Compound & Space group & System & Method & Remark & Result \\
\hline
L12 Ni$_{3}$Ge(311) slab & No. 221 & 4.3 Å thin film & WC & - & density of states within about 0.2 eV of the Fermi level 1.098 states/eV per atom \\
Y$_{2}$SiSe & No. 141 & - & HISS & - & density of states within about 0.2 eV of the Fermi level 0.082 states/eV per atom \\
MgPd5Ag4 & P4/mmm & (101) surface, 12.3 Å film & GGA-PBEsol & - & density of states within about 0.2 eV of the Fermi level 0.384 states/eV per atom \\
TiNbVIr & F-43m & (110) surface, 10.9 Å film & r²SCAN & - & density of states within about 0.2 eV of the Fermi level 0.860 states/eV per atom \\
SrAg$_{2}$GaSi & No. 107 & - & GGA-PBEsol & - & density of states within about 0.2 eV of the Fermi level 0.382 states/eV per atom; shear modulus (Hill average) 33.94 GPa; Young's modulus (Hill average) 88.34 GPa; elastic constant C11 130.5 GPa; elastic constant C12 24.69 GPa; elastic constant C13 60.46 GPa \\
V$_{5}$Cr & No. 65 & - & MS-PBEl & - & density of states within about 0.2 eV of the Fermi level 1.355 states/eV per atom \\
CaZrP(100) slab & No. 129 & 10.2 Å thin film & HSE06 & - & density of states within about 0.2 eV of the Fermi level 0.458 states/eV per atom \\
Ti$_{3}$Ta(100) slab & No. 44 & 4.2 Å thin film & rev-vdW-DF2 & - & density of states within about 0.2 eV of the Fermi level 1.540 states/eV per atom \\
Sc3RhNi2 & P4/mmm & (110) surface, 8.9 Å film & r²SCAN & - & density of states within about 0.2 eV of the Fermi level 0.569 states/eV per atom \\
Sc$_{5}$Pd$_{4}$Al(101) slab & No. 123 & 9.7 Å thin film & GGA-PBEsol & - & density of states within about 0.2 eV of the Fermi level 0.821 states/eV per atom \\
Fe$_{2}$PtPd(110) slab & No. 123 & 7.6 Å thin film & HSE06 & doubtful: the run may have ended in a false, metastable or unconverged electronic or spin state & density of states within about 0.2 eV of the Fermi level 0.288 states/eV per atom; spin polarisation near the Fermi level -30.08 %; largest spin moment on one atom 3.537 μB \\
Zr$_{4}$CoPd(101) slab & No. 124 & 8.3 Å thin film & HSE06 & - & density of states within about 0.2 eV of the Fermi level 0.709 states/eV per atom \\
CaRh$_{2}$B$_{2}$(010) slab & No. 70 & 6.9 Å thin film & GGA-PBEsol & - & density of states within about 0.2 eV of the Fermi level 0.405 states/eV per atom \\
Ti$_{2}$WCu$_{4}$Al(010) slab & No. 11 & 6.7 Å thin film & r²SCAN & - & density of states within about 0.2 eV of the Fermi level 0.660 states/eV per atom \\
V2CrMn & Fm-3m & (110) surface, 4.0 Å film & HISS & - & density of states within about 0.2 eV of the Fermi level 0.816 states/eV per atom \\
Y$_{2}$Pt$_{3}$Cu(10-10) slab & No. 194 & 14.1 Å thin film & r2SCAN+SOC & - & density of states within about 0.2 eV of the Fermi level 0.526 states/eV per atom \\